Calculated properties

## Au (Fm-3m), Co on Au's site next to a vacancy of Au, in the lowest form on its migration path
r2SCAN results
local magnetic moment on the solute atom: 2.1 μB
difference in total spin moment between the defective and perfect supercells, M(defect) − M(perfect): 2.1 μB

## Ni (Fm3̄m, #225), substitutional vanadium impurity
RPBE results
local magnetic moment on the solute atom: -0.6 μB
difference in total spin moment between the defective and perfect supercells, M(defect) − M(perfect): -4.1 μB

## hcp Co (P63/mmc), Cr on Co's site
PBEsol results
local magnetic moment on the solute atom: -1.8 μB
difference in total spin moment between the defective and perfect supercells, M(defect) − M(perfect): -6.0 μB

## fcc Cu, chromium–vacancy pair, ground-state configuration along the migration path
PBEsol results
local magnetic moment on the solute atom: 3.1 μB
difference in total spin moment between the defective and perfect supercells, M(defect) − M(perfect): 4.0 μB